Calculated properties

Within DFT-PBEsol, the (010) facet of orthorhombic ordered Hg0.5Zn0.5S in Pmc21 (20.7 Å film) is found to have an ionization potential (IP) of 5.67 eV.

The (010) surface of YMoN3 in P21/m (3.6 Å film) was studied in hybrid DFT (HSE06), where its ionization potential (IP) equals 4.90 eV.

The (100) facet of tetragonal rubidium silver bismuth chloride (Rb2AgBiCl6) in I4/m (11.0 Å film) was studied in DFT (r2SCAN), where its ionization potential (IP) equals 5.97 eV.

Within r2SCAN+D3(BJ), the (010) facet of monoclinic Cd2OS in Cm (9.7 Å film) is found to have an ionization potential (IP) of 5.87 eV.

The (11-20) facet of rhombohedral ordered ZnS0.25Se0.5Te0.25 in R3m (8.0 Å film) was studied in vdW-DF3-opt2, where its ionization potential (IP) equals 5.72 eV.

A sheet of GeSbSe in C2/m (1 layer) was studied in vdW-DF3-opt1, where its ionization potential (IP) equals 4.68 eV.

Within DFT (r2SCAN), the (100) facet of orthorhombic Li2RbF3 in Immm (7.7 Å film) is found to have an ionization potential (IP) of 7.20 eV.

Within PBEsol+D3, the (10-11) facet of trigonal Be2MgN2 in P-3m1 (11.4 Å film) is found to have an ionization potential (IP) of 4.20 eV.

Within N12-SX, the (110) surface of RbKS in Pnma (10.6 Å film) is found to have an ionization potential (IP) of 3.35 eV.

The (110) facet of cubic ScNaCs2H6 in Fm-3m (12.5 Å film) was studied in DFT (r2SCAN), where its ionization potential (IP) equals 5.11 eV.

The (110) facet of orthorhombic Cu2Tl2GeTe4 in Fmm2 (4.1 Å film) was studied in DFT (r2SCAN), where its ionization potential (IP) equals 5.08 eV.

The (11-20) facet of trigonal Zn2YbAs2 in P-3m1 (4.1 Å film) was studied in DFT-PBEsol, where its ionization potential (IP) equals 3.75 eV.